Formula & System & Theory & Remark & Anharmonic vibrational frequency in the Morse approximation [cm-1] \\
\hline
OH-terminated α-cristobalite SiO$_2$(101) with 4.9 single Si-OH groups per nm² & band of the O-H stretch of weakly hydrogen-bonded OH bonded to Si (4 modes per cell), 1.6 nm² surface cell & r2SCAN+rVV10 & such values missed their lab check in r2SCAN+rVV10; rough for a hydrogen-bonded group & 3495 \\
β-Si$_3$N$_4$(0001) with NH$_2$ and NH coverages of 6.0 and 6.0 nm⁻² & band of the symmetric N-H stretch of weakly hydrogen-bonded NH2 bonded to Si (2 modes per cell) at the reacting site before the step N-H* + SiMe2(NMe2)2 → N-SiMe(NMe2)2* + CH4, 1.5 nm² surface cell & r2SCAN+rVV10 & such values missed their lab check in r2SCAN+rVV10; rough for a hydrogen-bonded group & 3339 \\
AlN(10$\bar{1}$0) with NH$_2$ and H coadsorbed one per site on all first-layer Al and N atoms respectively & band of the less bonded N-H stretch of hydrogen-bonded NH2 bonded to Al (one mode per cell) at the reacting site after the step N-H* + SiMe3(NMe2) → N-SiMe3* + HNMe2, 0.9 nm² surface cell & r2SCAN+rVV10 & the product may have lower forms; rough for a hydrogen-bonded group & 3434 \\
hydroxylated monoclinic HfO$_2$($\bar{1}$11) with terminal and bridging OH densities of 2.3 and 2.3 nm⁻² respectively & band of the O-H stretch of hydrogen-bonded OH bonded to two Hf (2 modes per cell) at the reacting site before the step O-H* + HfBr4 → O-HfBr3* + HBr, 1.3 nm² surface cell & r2SCAN+rVV10 & such values missed their lab check in r2SCAN+rVV10; rough for a hydrogen-bonded group & 2811 \\